First-principles data

ordered Hf0.5Zr0.5O2 (space group Pc, #7), missing Zr atom neighboring Ta at the Hf position, chemically ordered alloy, most stable configuration at every charge state
functional: HSE06 hybrid DFT
remark: the supercell may bias an open shell's anisotropy; its two charges lie on unlike sites or axes; not checked against measurements
thermodynamic transition level ε(-3/-4) relative to the valence band maximum at a hydrostatic volumetric strain of -1.5%: 5.271 eV
thermodynamic transition level ε(-3/-4) relative to the valence band maximum at a hydrostatic volumetric strain of +1.5%: 5.179 eV
(-3/-4) charge transition level above the VBM at -2% biaxial strain in the (001) plane: 5.279 eV
(-3/-4) charge transition level above the VBM at +2% biaxial strain in the (001) plane: 5.185 eV
(-3/-4) charge transition level above the VBM at -1% strain under uniaxial stress along [100]: 5.211 eV
(-3/-4) charge transition level above the VBM at +1% strain under uniaxial stress along [100]: 5.236 eV

Si, substitutional Sn atom neighboring a substitutional Ga atom, minimum-energy configuration at every charge state
functional: HSE06 hybrid DFT
remark: a charge isn't stable at this strain
thermodynamic transition level ε(+1/0) relative to the valence band maximum at a hydrostatic volumetric strain of -1.5%: -0.099 eV
thermodynamic transition level ε(+1/0) relative to the valence band maximum at a hydrostatic volumetric strain of +1.5%: -0.091 eV
ε(+1/0) − E_VBM at -2% (001) biaxial strain, lowest-energy orientation: -0.121 eV
ε(+1/0) − E_VBM at +2% (001) biaxial strain, lowest-energy orientation: -0.201 eV
CTL (+1/0) from the valence band edge at -1% strain, [110] uniaxial loading, most favourable orientation: -0.125 eV
CTL (+1/0) from the valence band edge at +1% strain, [110] uniaxial loading, most favourable orientation: -0.109 eV

C (space group Fd-3m), Be on C's site next to Be on C's site, in its lowest form at each charge
functional: HSE06 hybrid DFT
thermodynamic transition level ε(-1/-2) relative to the valence band maximum at a hydrostatic volumetric strain of -1.5%: 1.824 eV
thermodynamic transition level ε(-1/-2) relative to the valence band maximum at a hydrostatic volumetric strain of +1.5%: 1.755 eV
ε(-1/-2) − E_VBM at -2% (001) biaxial strain, lowest-energy orientation: 1.805 eV
ε(-1/-2) − E_VBM at +2% (001) biaxial strain, lowest-energy orientation: 1.514 eV
CTL (-1/-2) from the valence band edge at -1% strain, [110] uniaxial loading, most favourable orientation: 1.776 eV
CTL (-1/-2) from the valence band edge at +1% strain, [110] uniaxial loading, most favourable orientation: 1.750 eV

monoclinic HfO2 (space group P2_1/c, #14), W at the Hf position neighboring Sc at the Hf position, minimum-energy configuration at every charge state
functional: HSE06 hybrid DFT
remark: the supercell may bias an open shell's anisotropy; not checked against measurements
thermodynamic transition level ε(0/-1) relative to the valence band maximum at a hydrostatic volumetric strain of -1.5%: 3.773 eV
thermodynamic transition level ε(0/-1) relative to the valence band maximum at a hydrostatic volumetric strain of +1.5%: 3.680 eV
(0/-1) charge transition level above the VBM at -2% biaxial strain in the (001) plane: 3.920 eV
(0/-1) charge transition level above the VBM at +2% biaxial strain in the (001) plane: 3.575 eV
(0/-1) charge transition level above the VBM at -1% strain under uniaxial stress along [100]: 3.778 eV
(0/-1) charge transition level above the VBM at +1% strain under uniaxial stress along [100]: 3.658 eV

quartz (SiO2) (space group P3_221, #154), Zr at the Si position neighboring S at the O position, minimum-energy configuration at every charge state
functional: HSE06 hybrid DFT
remark: the supercell may bias an open shell's anisotropy; not checked against measurements
thermodynamic transition level ε(+1/0) relative to the valence band maximum at a hydrostatic volumetric strain of -1.5%: 2.178 eV
thermodynamic transition level ε(+1/0) relative to the valence band maximum at a hydrostatic volumetric strain of +1.5%: 2.047 eV
(+1/0) charge transition level above the VBM at -2% biaxial strain in the (001) plane: 2.266 eV
(+1/0) charge transition level above the VBM at +2% biaxial strain in the (001) plane: 1.897 eV
CTL (+1/0) from the valence band edge at -1% strain, [100] uniaxial loading, most favourable orientation: 2.170 eV
CTL (+1/0) from the valence band edge at +1% strain, [100] uniaxial loading, most favourable orientation: 2.070 eV

monoclinic ZrO2 (space group P2_1/c, #14), C at the O position neighboring Al at the Zr position, minimum-energy configuration at every charge state
functional: HSE06 hybrid DFT
remark: the supercell may bias an open shell's anisotropy; not checked against measurements
thermodynamic transition level ε(+3/+2) relative to the valence band maximum at a hydrostatic volumetric strain of -1.5%: 3.097 eV
thermodynamic transition level ε(+3/+2) relative to the valence band maximum at a hydrostatic volumetric strain of +1.5%: 3.190 eV
(+3/+2) charge transition level above the VBM at -2% biaxial strain in the (001) plane: 3.183 eV
(+3/+2) charge transition level above the VBM at +2% biaxial strain in the (001) plane: 3.129 eV
(+3/+2) charge transition level above the VBM at -1% strain under uniaxial stress along [100]: 3.178 eV
(+3/+2) charge transition level above the VBM at +1% strain under uniaxial stress along [100]: 3.092 eV

theta-Al2O3 (space group C2/m, #12), missing O atom neighboring Hf at the Al position, minimum-energy configuration at every charge state
functional: HSE06 hybrid DFT
remark: the supercell may bias an open shell's anisotropy; not checked against measurements
thermodynamic transition level ε(+1/0) relative to the valence band maximum at a hydrostatic volumetric strain of -1.5%: 4.499 eV
thermodynamic transition level ε(+1/0) relative to the valence band maximum at a hydrostatic volumetric strain of +1.5%: 4.525 eV
(+1/0) charge transition level above the VBM at -2% biaxial strain in the (001) plane: 4.572 eV
(+1/0) charge transition level above the VBM at +2% biaxial strain in the (001) plane: 4.468 eV
(+1/0) charge transition level above the VBM at -1% strain under uniaxial stress along [100]: 4.484 eV
(+1/0) charge transition level above the VBM at +1% strain under uniaxial stress along [100]: 4.540 eV

MgO, Ti at the Mg position neighboring N at the O position, minimum-energy configuration at every charge state
functional: HSE06 hybrid DFT
remark: the supercell may bias an open shell's anisotropy; not checked against measurements
thermodynamic transition level ε(+1/0) relative to the valence band maximum at a hydrostatic volumetric strain of -1.5%: 4.083 eV
thermodynamic transition level ε(+1/0) relative to the valence band maximum at a hydrostatic volumetric strain of +1.5%: 4.039 eV
ε(+1/0) − E_VBM at -2% (001) biaxial strain, lowest-energy orientation: 4.041 eV
ε(+1/0) − E_VBM at +2% (001) biaxial strain, lowest-energy orientation: 3.962 eV
CTL (+1/0) from the valence band edge at -1% strain, [110] uniaxial loading, most favourable orientation: 4.033 eV
CTL (+1/0) from the valence band edge at +1% strain, [110] uniaxial loading, most favourable orientation: 3.995 eV

4H-SiC, C on the Si site neighboring B at the Si position, minimum-energy configuration at every charge state
functional: HSE06 hybrid DFT
remark: not checked against measurements
thermodynamic transition level ε(+1/0) relative to the valence band maximum at a hydrostatic volumetric strain of -1.5%: 0.375 eV
thermodynamic transition level ε(+1/0) relative to the valence band maximum at a hydrostatic volumetric strain of +1.5%: 0.400 eV
(+1/0) charge transition level above the VBM at -2% biaxial strain in the (001) plane: 0.316 eV
(+1/0) charge transition level above the VBM at +2% biaxial strain in the (001) plane: 0.382 eV
CTL (+1/0) from the valence band edge at -1% strain, [100] uniaxial loading, most favourable orientation: 0.326 eV
CTL (+1/0) from the valence band edge at +1% strain, [100] uniaxial loading, most favourable orientation: 0.389 eV

GaAs, Rh interstitial defect, minimum-energy configuration at every charge state
functional: HSE06 hybrid DFT
thermodynamic transition level ε(0/-1) relative to the valence band maximum at a hydrostatic volumetric strain of -1.5%: 1.037 eV
thermodynamic transition level ε(0/-1) relative to the valence band maximum at a hydrostatic volumetric strain of +1.5%: 1.018 eV
ε(0/-1) − E_VBM at -2% (001) biaxial strain, lowest-energy orientation: 1.081 eV
ε(0/-1) − E_VBM at +2% (001) biaxial strain, lowest-energy orientation: 0.938 eV
CTL (0/-1) from the valence band edge at -1% strain, [110] uniaxial loading, most favourable orientation: 1.012 eV
CTL (0/-1) from the valence band edge at +1% strain, [110] uniaxial loading, most favourable orientation: 1.002 eV

sinoite (Si2N2O), P at the Si position neighboring Al at the Si position, minimum-energy configuration at every charge state
functional: HSE06 hybrid DFT
remark: the supercell may bias an open shell's anisotropy; not checked against measurements
thermodynamic transition level ε(+1/0) relative to the valence band maximum at a hydrostatic volumetric strain of -1.5%: 0.231 eV
thermodynamic transition level ε(+1/0) relative to the valence band maximum at a hydrostatic volumetric strain of +1.5%: 0.174 eV
(+1/0) charge transition level above the VBM at -2% biaxial strain in the (001) plane: 0.333 eV
(+1/0) charge transition level above the VBM at +2% biaxial strain in the (001) plane: 0.141 eV
(+1/0) charge transition level above the VBM at -1% strain under uniaxial stress along [100]: 0.219 eV
(+1/0) charge transition level above the VBM at +1% strain under uniaxial stress along [100]: 0.181 eV

rhombohedral perovskite LaAlO3, H interstitial defect neighboring Mg at the Al position, minimum-energy configuration at every charge state
functional: HSE06 hybrid DFT
remark: rough, as the host's stress is far from linear; the supercell may bias an open shell's anisotropy; not checked against measurements
thermodynamic transition level ε(+1/0) relative to the valence band maximum at a hydrostatic volumetric strain of -1.5%: 0.187 eV
thermodynamic transition level ε(+1/0) relative to the valence band maximum at a hydrostatic volumetric strain of +1.5%: 0.227 eV
(+1/0) charge transition level above the VBM at +2% biaxial strain in the (001) plane: 0.237 eV
CTL (+1/0) from the valence band edge at -1% strain, [100] uniaxial loading, most favourable orientation: 0.092 eV
CTL (+1/0) from the valence band edge at +1% strain, [100] uniaxial loading, most favourable orientation: 0.175 eV